First-principles data

* o-phase Hf0.5Zr0.5O2(100) on an amorphous SiO2 layer, Zr atom (bonded to 6 O at 2.07 to 2.28 Å; 2.2 Å from the defect's centre; 4.0 Å into the orthorhombic Hf0.5Zr0.5O2 from the interface) at an O vacancy (charge +1; spin moment 1 μB; 4.5 Å into the orthorhombic Hf0.5Zr0.5O2 from the interface) in a stack: PBEsol ΔSCF on HSE06 geometries (remark: atoms' shifts narrowly missed their lab check; one small model of the interface; the alloy is an ordered stand-in) initial-state part of the Zr 3d shift (relative to the mean line inside the orthorhombic Hf0.5Zr0.5O2 without the defect) 0.10 eV